HSE06 hybrid DFT run on rhombohedral PbZnO3 in R3c, no. 161, lattice parameters set to ZnMoO3 values finished: calculated smallest direct gap = 1.365 eV
r²SCAN0 run on orthorhombic Al2AuAgS4 in P222_1, no. 17 finished: calculated smallest direct gap = 3.314 eV
DFT-LDA run on orthorhombic Ta3N5, -3% [100] uniaxial strain finished: calculated smallest direct gap = 1.401 eV
HSE06+D3 run on monoclinic SnH7N3O3 in P2_1/c, no. 14 finished: calculated smallest direct gap = 5.316 eV
HISS run on monoclinic Pb3Rb2Te5 in C2/m, no. 12 finished: calculated smallest direct gap = 0.432 eV, hole mass (harmonic mean over directions) = 0.733 m_e
RS-DDH run on W4Te5S3 in Cm finished: calculated smallest direct gap = 1.363 eV
HSE06 hybrid DFT run on Ag2GeSiTe4 in Fmm2, -2% uniaxial strain along [001] finished: calculated smallest direct gap = 0.624 eV
B3PW91 run on monoclinic Sb2STe2 in P2/m, no. 10, ε = +2% along [010], all other strain components zero finished: calculated smallest direct gap = 1.013 eV, median energy of the optical transitions = 2.655 eV